{"formula": "InAlPAs", "sg": "Pmm2", "xc": "DFT-r2SCAN", "wavenumber of the lowest-lying optical phonon at the Brillouin zone centre (negative if imaginary) [1/cm]": 50.35}
{"formula": "TiAg", "sg": "P4/mmm", "xc": "DFT-PBEsol", "wavenumber of the lowest-lying optical phonon at the Brillouin zone centre (negative if imaginary) [1/cm]": 164.5}
{"formula": "monoclinic Ru3Rh2Al5 intermetallic", "sg": "P2/m", "xc": "MACE-MPA-0 (machine-learned potential)", "wavenumber of the lowest-lying optical phonon at the Brillouin zone centre (negative if imaginary) [1/cm]": 122.1}
{"formula": "Sr4SeTe3", "sg": "Cmmm", "case": "on the lattice of Ba4SeTe3", "xc": "DFT-HSE06", "wavenumber of the lowest-lying optical phonon at the Brillouin zone centre (negative if imaginary) [1/cm]": 46.28}
{"formula": "cubic PtPdNi4 intermetallic", "sg": "F-43m", "xc": "DFT-HSE06", "remark": "doubtful: the run may have ended in a false, metastable or unconverged electronic or spin state", "wavenumber of the lowest-lying optical phonon at the Brillouin zone centre (negative if imaginary) [1/cm]": 106.8}
{"formula": "orthorhombic AgPS", "sg": "Pnma", "case": "biaxially strained by +2.4% in the (001) plane", "xc": "DFT-PBEsol", "wavenumber of the lowest-lying optical phonon at the Brillouin zone centre (negative if imaginary) [1/cm]": 20.82}
{"formula": "hexagonal lithium oxide (LiO)", "sg": "P-6m2", "xc": "DFT-PBEsol", "wavenumber of the lowest-lying optical phonon at the Brillouin zone centre (negative if imaginary) [1/cm]": 224.2}
{"formula": "trigonal LaInCN2O2", "sg": "P3m1", "xc": "vdW-DF3-opt1", "wavenumber of the lowest-lying optical phonon at the Brillouin zone centre (negative if imaginary) [1/cm]": 82.28}
{"formula": "hexagonal nickel indium germanide (Ni3In2Ge)", "sg": "P6/mmm", "case": "biaxially strained by -1.6% in the (11-20) plane", "xc": "DFT-r2SCAN", "wavenumber of the lowest-lying optical phonon at the Brillouin zone centre (negative if imaginary) [1/cm]": -46.26}
{"formula": "rhombohedral lithium strontium arsenide (Li4SrAs2)", "sg": "R-3m", "xc": "DFT-PBEsol", "wavenumber of the lowest-lying optical phonon at the Brillouin zone centre (negative if imaginary) [1/cm]": 89.24, "average electronic part of the relative permittivity": 8.590, "directionally averaged long-wavelength refractive index": 2.931}
{"formula": "tetragonal tantalum ruthenium silicide (TaRu2Si)", "sg": "P4/mmm", "xc": "DFT (LDA)", "wavenumber of the lowest-lying optical phonon at the Brillouin zone centre (negative if imaginary) [1/cm]": 134.0}
{"formula": "monoclinic calcium aluminum oxide (CaAl2O4)", "sg": "P2_1/m", "case": "-1.2% uniaxial strain parallel to [100]", "xc": "DFT-PBEsol", "wavenumber of the lowest-lying optical phonon at the Brillouin zone centre (negative if imaginary) [1/cm]": 155.9, "average electronic part of the relative permittivity": 3.308, "directionally averaged long-wavelength refractive index": 1.819, "experiment": "unstrained CaAl2O4 (P21/c): refractive index = 1.643 (at 589 nm)"}
{"formula": "cubic Co4Ti3Fe intermetallic", "sg": "Im-3m", "xc": "SevenNet-l3i5 (machine-learned potential)", "wavenumber of the lowest-lying optical phonon at the Brillouin zone centre (negative if imaginary) [1/cm]": -63.43}
{"formula": "BaHfAs2O8", "sg": "C2/m", "xc": "MACE-MPA-0 (machine-learned potential)", "wavenumber of the lowest-lying optical phonon at the Brillouin zone centre (negative if imaginary) [1/cm]": 11.07}
{"formula": "Bi2O2Se", "sg": "I4/mmm", "case": "+2% biaxial strain in the (100) plane", "xc": "DFT-PBEsol", "wavenumber of the lowest-lying optical phonon at the Brillouin zone centre (negative if imaginary) [1/cm]": 21.31}
{"formula": "cubic barium gold arsenide (Ba2AuAs)", "sg": "Fm-3m", "xc": "DFT-PBEsol", "wavenumber of the lowest-lying optical phonon at the Brillouin zone centre (negative if imaginary) [1/cm]": 56.68}
{"formula": "orthorhombic magnesium gallium silicide (Mg2GaSi)", "sg": "Amm2", "case": "-2.25% uniaxial strain parallel to [100]", "xc": "DFT-r2SCAN", "wavenumber of the lowest-lying optical phonon at the Brillouin zone centre (negative if imaginary) [1/cm]": 130.2}
{"formula": "tetragonal Rh3ZnGa2 intermetallic", "sg": "P4/mmm", "xc": "DFT-HSE06", "wavenumber of the lowest-lying optical phonon at the Brillouin zone centre (negative if imaginary) [1/cm]": 96.32}
{"formula": "tetragonal sodium aluminum gallium sulfide (Na2AlGaS4)", "sg": "I-42m", "xc": "WC", "wavenumber of the lowest-lying optical phonon at the Brillouin zone centre (negative if imaginary) [1/cm]": 81.55}
{"formula": "orthorhombic tantalum zirconium molybdenum phosphide (TaZrMo2P4)", "sg": "Amm2", "xc": "DFT-PBEsol", "wavenumber of the lowest-lying optical phonon at the Brillouin zone centre (negative if imaginary) [1/cm]": 112.9, "λ": 0.175, "mean free path of electrons at 300 K [nm]": 10.44}
{"formula": "cubic nickel indium nitride (Ni6In2N)", "sg": "Fm-3m", "xc": "PET-OMat-S (machine-learned potential)", "wavenumber of the lowest-lying optical phonon at the Brillouin zone centre (negative if imaginary) [1/cm]": 88.73}
{"formula": "tetragonal MgY2Al7 intermetallic", "sg": "P-4m2", "xc": "DFT-PBEsol", "wavenumber of the lowest-lying optical phonon at the Brillouin zone centre (negative if imaginary) [1/cm]": 53.71, "basal-plane ρ_e-ph at 300 K [μΩ·cm]": 40.05, "ρ_ph(300 K) along c [μΩ·cm]": 36.42, "λ": 0.548, "mean free path of electrons at 300 K [nm]": 4.816}
{"formula": "As4S5", "sg": "P21/m", "case": "at 4 GPa", "xc": "r2SCAN+D3(BJ)", "wavenumber of the lowest-lying optical phonon at the Brillouin zone centre (negative if imaginary) [1/cm]": 38.89}
{"formula": "rhombohedral ZrSi5N8", "sg": "R-3m", "xc": "DFT-r2SCAN", "wavenumber of the lowest-lying optical phonon at the Brillouin zone centre (negative if imaginary) [1/cm]": 107.8, "direction-averaged lattice contribution to the thermal conductivity at 300 K [W/(m K)]": 8.361, "lattice thermal conductivity perpendicular to the c axis at 300 K [W/(m K)]": 7.613, "c-axis component of the lattice thermal conductivity tensor at 300 K [W/(m K)]": 9.855, "Tr(κ_L)/3 at 300 K with zero isotopic mass variance [W/(m K)]": 8.466}